Simulation summary

(100)-oriented GaZr2 surface (I4/mcm), 13.2 Å thin film
functional: PBEsol
specific surface energy: 2.2 J/m²

(11-20)-oriented CuPt-ordered AlAs2Ga surface, 12.0 Å thin film
functional: PBE
remark: doubtful: it includes the strain energy of another functional's geometry
specific surface energy: 0.7 J/m²

(11-20)-oriented C2SiTa surface (P3m1), 9.7 Å thin film
functional: PBE
specific surface energy: 1.8 J/m²

orthorhombic tridymite (O2Si) (C2221), (110) slab, 4.4 Å thin film
functional: BKS (force field)
specific surface energy: 1.4 J/m²
measured: O2Si (amorphous): mean surface energy = 0.259 J/m² (296 K, surface enthalpy, dried precipitated silica gel, heat of solution calorimetry)

(001)-oriented bcc Fe surface (Im-3m), 8.5 Å thin film
functional: MACE-MPA-0 (machine-learned potential)
specific surface energy: 2.5 J/m²
measured: Fe (Im-3m): mean surface energy = 2.1 J/m² (generally measured just below the melting point)

(110)-oriented Ni3Pd surface (Pmmm), 4.1 Å thin film
functional: PBEsol
specific surface energy: 2.0 J/m²

(010)-oriented AlInN2 surface (Cm), 8.3 Å thin film
functional: SCAN
remark: doubtful: it includes the strain energy of another functional's geometry
specific surface energy: 1.8 J/m²

CuZr2 (C2/m), (110) surface, 6.0 Å film
functional: EAM (force field)
specific surface energy: 1.4 J/m²